First-principles data

Q: What does LAK on r2SCAN geometries give for an O atom (neighbours Ga at 1.86 Å (which has 4 O), Zn at 1.95 Å (3 O), In at 2.10 Å (5 O); 2.91 Å from the defect) at an O vacancy (charge +1; the missing O was bonded to 2 Ga and 1 Zn; nearest metals Ga at 1.9 Å, Zn at 1.9 Å, Ga at 1.9 Å, Ga at 3.1 Å and Ga at 3.3 Å) in non-crystalline In–Ga–Zn oxide with [In]:[Ga]:[Zn] = 1:2:1 (remark: a learned potential made the glass; the structure isn't a minimum in HSE06; this form is never the stable one in HSE06)?
A: The s-orbital spin population in the atom's PAW sphere is 0.002 electrons and the p-electron spin moment of the atom within its PAW sphere is 0.032 electrons.

Q: What does HSE give for a Ru substitutional on Zr (Ru_Zr) in monoclinic zirconium oxide (space group P2₁/c, #14) (total magnetic moment 0 μB for q = -2 and 1 μB for q = -3) (remark: a lower electronic state was found; one charge is never the lowest (negative U); from an extrapolated curve; such values missed their lab check)?
A: The Franck–Condon energy EFC in final charge state -3, from the ground-state geometry of initial charge state -2 is 2.12 eV.

Task: estimate the r2SCAN ΔSCF on HSE06 geometries result for a Si atom (bonded to 4 Si at 2.35 to 2.38 Å; 2.6 Å into the Si from the Si/SiO2 interface at the channel's lower face) in a stack of HfO₂/SiO₂/Si(110) (remark: atoms' shifts narrowly missed their lab check; one small model of the interface; the frozen core made Si's shifts 12% too large in test molecules).
Answer: ΔEB(Si 2p) referenced to the average line position inside the silicon -0.01 eV

Task: estimate the HSE06 ΔSCF on r2SCAN geometries result for an O atom (of a hydroxyl; neighbours Zn at 1.98 Å (which has 4 O), Zn at 2.03 Å (4 O), In at 2.31 Å (4 O); H at 1.000 Å; 1.0 Å from the defect) at interstitial H (charge -1; as a hydroxyl; nearest metals Zn at 2.5 Å, Ga at 2.6 Å, Zn at 2.6 Å, Ga at 2.8 Å and In at 2.8 Å) in amorphous InGaZnO4 (cooled at 270 K/ps) (remark: a learned potential made the glass; it may ionize in a larger cell; metals trap two of the electrons, and in HSE06 such forms are almost never as stable as charge +1; without the cell's charged background, about 0.2 eV higher per unit of positive charge).
Answer: O 1s chemical shift in binding energy, referenced to the average of all O sites in the defect-free film 0.71 eV

Task: estimate the harmonic transition-state theory on r2SCAN+rVV10//rev-vdW-DF2 result for the reaction SiF2I2* → SiF2I* + I* on Ni-terminated δ-Ni2Si(100) (axes b < a < c) (remark: the same calculation in rev-vdW-DF2 missed its lab check on barriers; a bond is so stretched that an adsorbate may be little more than its pieces).
Answer: log10 of the reverse rate coefficient in s⁻¹ per surface site at 300 °C, for unit coverages of the reacting species -8.2

Q: What does optB88-vdW//rev-vdW-DF2 give for surface-bound BC on silicon-terminated NiSi₂(111) (remark: the same calculation in rev-vdW-DF2 missed its lab check)?
A: The formation energy referenced to gas-phase BH₃, CH₄ and H₂ is 2.13 eV.

Q: What does r2SCAN+rVV10 give for the reaction O-H* + RuO4 → O-RuO3(OH)* at a full inhibitor layer of acetic acid (bound by AcOH + OH* → C2H3O2* + H2O; 3.4 per nm²), less one molecule per cell, on amorphous SiO₂ surface bearing 4.1 OH groups per nm² (1.45 nm² supercell) (remark: one patch of a glass that a learned potential made; the slab has a lower form)?
A: The Bader partial charge on the reacting H atom in the transition-state structure is 0.65 e and the Bader partial charge on the reacting Ru atom in the transition-state structure is 2.44 e.

Q: What does rev-vdW-DF2//r2SCAN+rVV10 give for SiBr₄ on mono-Cl-terminated Si(100)-(2×1), both dimer atoms carrying one Cl each (0.85 intact molecules per nm²) (remark: not checked against measurements)?
A: The E_slab+ads − E_slab − E_ads,free is -0.30 eV.

Q: What does LAK on r2SCAN geometries give for an O vacancy (charge +1; the missing O was bonded to 3 In; nearest metals In at 2.1 Å, In at 2.1 Å, In at 2.5 Å, Zn at 2.9 Å and In at 3.3 Å) in non-crystalline In–Ga–Zn oxide with [In]:[Ga]:[Zn] = 4:2:3 (remark: not checked against measurements; a learned potential made the glass; it may ionize in a larger cell; this form is never the stable one in HSE06)?
A: The overall ESR hyperfine broadening from In, Ga and H nuclei (standard deviation σ) is 216.6 mT, the root-mean-square width of the entire electron spin resonance spectrum arising from indium, gallium and hydrogen hyperfine interactions (neglecting the nucleus that broadens it most) is 103.7 mT and the spin participation number divided by the number of atoms in the cell (N ≈ 170) is 0.073.

Q: What does optB86b-vdW on r2SCAN geometries give for a neutral Ir vacancy (V_Ir) in iridium dioxide (space group P4₂/mnm, #136) (chemical potentials bounded by the elemental phases or spontaneous vacancy formation, competing compounds not considered) (remark: not checked against measurements)?
A: The formation energy under Ir-rich conditions is 3.08 eV and the formation energy under O-rich conditions is 0.24 eV.

Task: estimate the ωB97X-D3(BJ) result for gaseous TaCl4(OAc)⁺ (doublet, cation of: (acetato)tetrachlorotantalum).
Answer: zero-point energy EZP 1.555 eV

Q: What does r2SCAN on HSE06 geometries give for a Ru substitutional on Hf (Ru_Hf) in baddeleyite-type hafnium dioxide (charge +2, spin 1, about C1 symmetry, nucleus: Ru with 7 O at 1.85 to 2.13 Å, part of the defect and with the most spin)?
A: The N↑ − N↓ in the atom's Voronoi cell is 1.302 electrons.

Q: What does r²SCAN give for an O atom (bonded to 2 In and 2 Zn at 2.08 to 2.21 Å) in amorphous In-Zn oxide (In:Zn = 1:5) (defect-free, quenched sample 1) (remark: such values missed their lab check; a learned potential made the glass)?
A: The C_Q(¹⁷O) is 3.40 MHz and the asymmetry ηQ of the quadrupole coupling tensor is 0.46.

Task: estimate the HSE result for wz-Al₀.₇₅Sc₀.₂₅N alloyed with P at an anion fraction of 4.17% (zero external stress, random alloy modelled by one Al₃₆Sc₁₂P₂N₄₆ SQS) (remark: this method missed its lab check).
Answer: calculated VBM–CBM gap (counting any defect levels) 3.89 eV

Task: estimate the rev-vdW-DF2//r2SCAN+rVV10 result for the etch step *MoO + *O → MoO2(g) (the Mo is an adatom, and takes O from the terrace) on O-covered Mo(110) (8.0 O atoms per nm² on the terrace) (1.12 nm² surface cell) (remark: not checked against measurements; the initial surface has a lower form; the open-shell product is less sure).
Answer: reaction energy including product desorption 4.70 eV

Task: estimate the LC-ωPBE-D3(BJ)/SMD//B3LYP-D4 with no outer waters and a literature proton hydration energy result for the aqueous half-reaction [MoO2F4]²⁻ + e⁻ ⇌ [MoO2F4]³⁻ (remark: the same calculation in ωB97M-V/SMD missed its lab check; the method's mean absolute error on like measurements is 0.44 V).
Answer: standard redox potential (vs. SHE) -1.09 V

Q: What does ωB97M-V//PBE0-D3(BJ) give for the gas-phase reaction Pd(acac)2 + HF → PdF(acac) + Hacac (acac: acetylacetonato) (remark: not checked against measurements; the saddle lies below the separated products; the barrier from the reactants' complex may be much higher)?
A: The enthalpy of activation at 298 K (one step, relative to separated reactants) is 61.8 kJ/mol, the Gibbs free energy of activation at 298 K and 1 bar (one step, relative to separated reactants) is 99 kJ/mol, the Gibbs free energy of activation at 500 K and 1 bar (one step, relative to separated reactants) is 126 kJ/mol and the Gibbs free energy of activation at 700 K and 1 bar (one step, relative to separated reactants) is 154 kJ/mol.

Q: What does HSE give for Ge_W in free-standing monolayer 2H-WSe₂ (remark: a lower bound, as the guest's own compounds aren't counted; not checked against measurements)?
A: The formation energy of the neutral defect under W-rich conditions, with μ_Ge referenced to diamond-structure Ge is 4.61 eV and the formation energy of the neutral defect under Se-rich conditions, with μ_Ge referenced to diamond-structure Ge is 2.67 eV.

Q: What does CCSD(T)//ωB97X-D3(BJ) give for the reaction CFCl₂I(g) → CFClI(g) + Cl(g) (remark: not checked against measurements)?
A: The D_0 is 3.13 eV.

Task: estimate the rev-vdW-DF2//r2SCAN+rVV10 result for MoF₆ on hydroxylated rutile SnO₂ (110) with 4.7 on-top OH and 4.7 bridging OH groups per nm² (0.78 intact molecules per nm²) (remark: not checked against measurements; depends on the slab's thickness).
Answer: E_slab+ads − E_slab − E_ads,free -0.20 eV

Task: estimate the HSE06 + Boltzmann transport with a constant relaxation time result for V₃CAs (space group Cmcm, #63) (r²SCAN geometry, a < c < b setting) (remark: the same calculation in r2SCAN missed its lab check on Hall coefficients for a constant mean free path).
Answer: normal Hall coefficient at 295 K (low field along a, negative for n-type conduction) -2.93 ×10⁻¹⁰ m³/C, ordinary low-field Hall coefficient RH for B ∥ b at 295 K (negative for electrons) -0.453 ×10⁻¹⁰ m³/C, low-field ordinary Hall coefficient RH at 295 K for B ∥ c -2.33 ×10⁻¹⁰ m³/C and direction-averaged ordinary low-field Hall coefficient RH at 295 K (negative for electrons) -1.90 ×10⁻¹⁰ m³/C

Task: estimate the r2SCAN+rVV10 result for bis(acetylacetonato)dioxomolybdenum adsorbed on amorphous Ta₂O₅ surface bearing 4.7 OH groups per nm² (1.27 nm² supercell) (remark: one patch of a glass that a learned potential made; the slab has a lower form).
Answer: d(O_ads–Ta_surf), shortest 2.17 angstrom, d(O_ads–H_surf), shortest 2.09 angstrom, maximum Mo-O bond strain in the molecule on adsorption 3 % and net Bader charge of the adsorbed molecule 0.09 e

Task: estimate the ωB97M-V//ωB97X-D3(BJ) result for the gas-phase dissociative ionization e⁻ + NiCl2(py) → NiCl(py)⁺ + Cl + 2 e⁻ (py: pyridine) (remark: not checked against measurements).
Answer: minimum energy thermochemically required for the reaction at 0 K 10.71 eV

Q: What does rev-vdW-DF2//r2SCAN+rVV10 give for Ru(EtCp)2 adsorbed on bare InP(110) (0.68 intact molecules per nm²) (remark: the same calculation in r2SCAN+rVV10 missed its lab check)?
A: The E_slab+ads − E_slab − E_ads,free is -0.83 eV.